DFT results

r2SCAN with HSE06 band edges run on WGe₂/CdSe(0001) metal-semiconductor junction (remark: this method failed a lab check: a barrier's change between two contacts on one III–V crystal; this method failed a lab check: a barrier's change between two nitrides or other such compounds on Si or Ge) finished: Ec − EF at the interface = -0.60 eV, EF − Ev at the interface = 2.02 eV
r2SCAN with HSE06 band edges run on IrSi/3C-SiC(001) metal-semiconductor junction (remark: this method failed its lab check) finished: Ec − EF at the interface = 0.56 eV, EF − Ev at the interface = 1.66 eV
r2SCAN+rVV10 with HSE06 band edges run on Fm-3m Rh(100) on F-43m BN(110) (remark: this method failed a lab check: a barrier's change between two metals on one substrate) finished: Ec − EF at the interface = 3.28 eV, EF − Ev at the interface = 2.52 eV
r2SCAN with HSE06 band edges run on Ta₃Sn/4H-SiC(0001) metal-semiconductor junction (remark: this method failed its lab check) finished: Ec − EF at the interface = 0.78 eV, EF − Ev at the interface = 2.36 eV
r2SCAN with HSE06 band edges run on NbN/Si(001) metal-semiconductor junction (remark: this method failed its lab check) finished: Ec − EF at the interface = 0.80 eV, EF − Ev at the interface = 0.32 eV
r2SCAN+rVV10 with HSE06 band edges run on Im-3m W(110)/P6₃/mmc SrIn₂P₂(0001) (remark: this method failed a lab check: a barrier's change between two metals on one substrate) finished: Ec − EF at the interface = 0.97 eV, EF − Ev at the interface = 0.03 eV
r2SCAN with HSE06 band edges run on ScIr/N-terminated diamond(111) metal-semiconductor junction (remark: this method failed its lab check) finished: Ec − EF at the interface = 1.50 eV, EF − Ev at the interface = 3.79 eV
r2SCAN+rVV10 with HSE06 band edges run on P6/mmm MgB₂(10-10)/I-42d AgInS₂(101) (remark: this method failed a lab check: a barrier's change between two metals on one substrate) finished: Ec − EF at the interface = -0.17 eV, EF − Ev at the interface = 1.62 eV
r2SCAN+rVV10 with HSE06 band edges run on P42/mnm MoO2(100) on Immm LiC(101) (remark: this method failed a lab check: a barrier's change between two metals on one substrate) finished: Ec − EF at the interface = 3.66 eV, EF − Ev at the interface = 0.99 eV
r2SCAN with HSE06 band edges run on ZrSi/GaAs(001) metal-semiconductor junction (remark: this method failed a lab check: a barrier's change between two contacts on one III–V crystal; this method failed a lab check: a barrier's change between two nitrides or other such compounds on Si or Ge) finished: Ec − EF at the interface = 0.65 eV, EF − Ev at the interface = 0.58 eV
r2SCAN+rVV10 with HSE06 band edges run on Pnma Cr₃C(010)/F-43m GaN(110) (remark: this method failed a lab check: a barrier's change between two metals on one substrate) finished: Ec − EF at the interface = 0.71 eV, EF − Ev at the interface = 2.29 eV
r2SCAN+rVV10 with HSE06 band edges run on Cmcm ZrSi(111)/Pnnm In₄Se₃(010) (remark: this method failed a lab check: a barrier's change between two metals on one substrate) finished: Ec − EF at the interface = -0.09 eV, EF − Ev at the interface = 0.71 eV
r2SCAN with HSE06 band edges run on MoSi₂/In₂AsP(110) metal-semiconductor junction (remark: this method failed a lab check: a barrier's change between two contacts on one III–V crystal; this method failed a lab check: a barrier's change between two nitrides or other such compounds on Si or Ge) finished: Ec − EF at the interface = -0.21 eV, EF − Ev at the interface = 0.96 eV
r2SCAN with HSE06 band edges run on TiPt₈/Ga₂AsP(110) metal-semiconductor junction (remark: this method failed its lab check) finished: Ec − EF at the interface = 0.95 eV, EF − Ev at the interface = 0.86 eV
r2SCAN+rVV10 with HSE06 band edges run on P-3m1 Sb₂Te(0001)/P-1 CaGe₂O₅(10-1) (remark: this method failed a lab check: a barrier's change between two metals on one substrate) finished: Ec − EF at the interface = 0.77 eV, EF − Ev at the interface = 3.90 eV
r2SCAN with HSE06 band edges run on Ti₃Ir/ZnO(10-10) metal-semiconductor junction (remark: this method failed its lab check) finished: Ec − EF at the interface = -0.39 eV, EF − Ev at the interface = 2.89 eV
r2SCAN with HSE06 band edges run on Gd₃Si₅/InP(110) metal-semiconductor junction (remark: this method failed a lab check: a barrier's change between two contacts on one III–V crystal; this method failed a lab check: a barrier's change between two nitrides or other such compounds on Si or Ge; 4f levels left out) finished: Ec − EF at the interface = -0.09 eV, EF − Ev at the interface = 1.42 eV
r2SCAN with HSE06 band edges run on Ag on GaSb(110) (remark: this method failed a lab check: a barrier's change between two contacts on one III–V crystal; this method failed a lab check: a barrier's change between two nitrides or other such compounds on Si or Ge) finished: Ec − EF at the interface = 0.41 eV, EF − Ev at the interface = 0.12 eV [measured: Ag on GaSb: Schottky barrier for electrons 0.45 eV (300 K, n-type; average where reported values spread)]
r2SCAN+rVV10 with HSE06 band edges run on Im-3m Mo(110)/P6₃/mmc WS₂(0001) (remark: this method failed a lab check: a barrier's change between two metals on one substrate) finished: Ec − EF at the interface = 0.58 eV, EF − Ev at the interface = 0.92 eV
r2SCAN with HSE06 band edges run on ZrAl₃/6H-SiC(000-1) metal-semiconductor junction (remark: this method failed its lab check) finished: Ec − EF at the interface = 2.05 eV, EF − Ev at the interface = 0.86 eV
r2SCAN+rVV10 with HSE06 band edges run on P-3m1 Sb₂Te(0001)/R-3 CaPtF₆(01-12) (remark: this method failed a lab check: a barrier's change between two metals on one substrate) finished: Ec − EF at the interface = 0.84 eV, EF − Ev at the interface = 3.81 eV
r2SCAN+rVV10 with HSE06 band edges run on Fm-3m YH₂(111)/R-3c Al₂O₃(0001) (remark: this method failed a lab check: a barrier's change between two metals on one substrate) finished: Ec − EF at the interface = 3.82 eV, EF − Ev at the interface = 4.38 eV
r2SCAN with HSE06 band edges run on NiGe on In2AsP(110) (remark: this method failed a lab check: a barrier's change between two contacts on one III–V crystal; this method failed a lab check: a barrier's change between two nitrides or other such compounds on Si or Ge) finished: Ec − EF at the interface = -0.09 eV, EF − Ev at the interface = 0.84 eV
r2SCAN with HSE06 band edges run on HfB2 on Si(110) (remark: this method failed its lab check) finished: Ec − EF at the interface = 0.38 eV, EF − Ev at the interface = 0.74 eV